First-principles data

Within DFT (PBEsol), ordered UNI0.5Cl0.5 (space group P4mm) (remark: doubtful: the cell and its end members may not have kept one structure) is found to have a ΔH_mix relative to UNCl (P4/nmm) and UNI (P4/nmm) of 12.77 meV atom⁻¹.